Calculated properties

Q: What does LAK on r2SCAN geometries give for an O atom (bonded to 2 In and 1 Ga; 3.15 Å from the defect) at interstitial H (charge -1; as H on metal; nearest metals In at 1.9 Å, In at 1.9 Å, Zn at 3.0 Å, Ga at 3.3 Å and In at 3.4 Å) in amorphous phase of In-Ga-Zn-O with 2:2:1 cation stoichiometry (remark: such values missed their lab check; a learned potential made the glass; usually not the lowest form at this charge)?
A: The quadrupole coupling C_Q of ¹⁷O is 2.46 MHz.

Task: estimate the r2SCAN with semicore states result for an O atom (bonded to 2 In and 2 Zn at 1.98 to 2.31 Å) in amorphous In-Ga-Zn oxide (In:Ga:Zn = 2:1:1) (defect-free, quenched sample 4) (remark: such values missed their lab check; a learned potential made the glass; the sign means little, as η is near 1).
Answer: quadrupole coupling C_Q of ¹⁷O -1.34 MHz

Task: estimate the LAK on r2SCAN geometries result for an O atom (bonded to 3 In and 1 Zn; 3.93 Å from the defect) at interstitial H (charge +1; as a hydroxyl; nearest metals Ga at 2.4 Å, In at 2.7 Å, Ga at 2.8 Å, In at 2.8 Å and In at 2.8 Å) in amorphous phase of In-Ga-Zn-O with 4:2:3 cation stoichiometry (remark: such values missed their lab check; a learned potential made the glass).
Answer: quadrupole coupling C_Q of ¹⁷O -1.95 MHz

Task: estimate the r2SCAN with semicore states result for an O atom (bonded to 2 In and 2 Zn at 1.98 to 2.30 Å) in amorphous ternary oxide containing indium and zinc in a mole ratio of 1 to 3 (pristine structure from quench run 3) (remark: such values missed their lab check; a learned potential made the glass).
Answer: quadrupole coupling C_Q of ¹⁷O -2.73 MHz